Simulation summary

[r²SCAN] hafnon (HfSiO4), vacancy–hydrogen defect pair (V(O)–H(i)), charge +1, Cs symmetry, atom: the defect's H, with 1 Si and 1 Hf as neighbours (remark: the H fills the vacancy): bond angle Si-H-Hf = 161 degrees